First-principles data

With PBEsol on HSE06 geometries, we obtain for the P_Ge-Va_Ge associate in Ge (at the measured lattice, charge 0, spin 1/2, about Cs symmetry, nucleus: Ge with 4 Ge at 2.44 to 2.47 Å, 4.18 Å from the atom with the most spin, mean of 2 alike) (remark: probably depends on the cell's size; sensitive to the k-mesh; rough, as it's sensitive to the k-mesh; the isotropic part lacks core polarization) an isotropic ⁷³Ge hyperfine coupling a of -6.59 MHz and an axial ⁷³Ge hyperfine coupling b (A∥ = a + 2b) of -1.95 MHz.